DFT results

Task: estimate the r²SCAN result for orthorhombic La₂EuPt₃Pb₃ in Amm2, No. 38.
Answer: DOS(EF) 0.50 per eV per atom

Task: estimate the r2SCAN+rVV10 result for trigonal SrZn₂Sb₂ in P3̄m1, No. 164.
Answer: DOS(EF) 0.010 per eV per atom

Task: estimate the r²SCAN result for hexagonal Y₈RhGa₃ in P6₃mc, No. 186.
Answer: DOS(EF) 0.086 per eV per atom

Task: estimate the r²SCAN result for orthorhombic PuNi₂GeH in Cmcm, No. 63.
Answer: DOS(EF) 0.56 per eV per atom